shorted PbTiO3-based FeCAP (P4mm phase, (001) orientation) with Pt(001) electrodes, 25 cation planes thick, ending in PbO, fcc Pt strained to fit the film, abrupt single-domain model, planes counted from the interface that the polarization points away from by r2SCAN+rVV10 (remark: not checked against measurements) => out-of-plane polar shift between the cation and anion sublattices at cation layer 13 0.46 Å, out-of-plane polar shift between the cation and anion sublattices at cation layer 14 0.33 Å, out-of-plane polar shift between the cation and anion sublattices at cation layer 15 0.46 Å, out-of-plane polar shift between the cation and anion sublattices at cation layer 16 0.33 Å, out-of-plane polar shift between the cation and anion sublattices at cation layer 17 0.46 Å, out-of-plane polar shift between the cation and anion sublattices at cation layer 18 0.33 Å
MFM capacitor of tetragonal (P4mm) BaTiO3 (001) with its VN(001) top and bottom electrodes shorted, 17 cation planes thick, ending in BaO, rock-salt VN strained to fit the film, abrupt single-domain model, planes counted from the interface that the polarization points away from by r2SCAN+rVV10 (remark: not checked against measurements) => out-of-plane polar shift between the cation and anion sublattices at cation layer 13 0.14 Å, out-of-plane polar shift between the cation and anion sublattices at cation layer 14 0.15 Å, out-of-plane polar shift between the cation and anion sublattices at cation layer 15 0.13 Å, out-of-plane polar shift between the cation and anion sublattices at cation layer 16 0.14 Å, out-of-plane polar shift between the cation and anion sublattices at cation layer 17 0.14 Å